Calculations on oxygen-site sulfur in monoclinic hafnium oxide (P2₁/c, No. 14) (3-fold Hf-coordinated O site, mean distance 2.08 Å, total magnetic moment 0 μB for q = +6 and 1 μB for q = +5, metastable configuration for q = +5) with HISS (remark: it has rearranged away from the named sites; the same atoms are lower as another defect; one charge is never the lowest (negative U); an unsure charge correction; such values missed their lab check) yield an Eem for electron capture at q = +6 (vertical, if radiative) of 1.39 eV and an E_abs for electron photoemission to the conduction band from q = +5 (vertical) of 6.10 eV.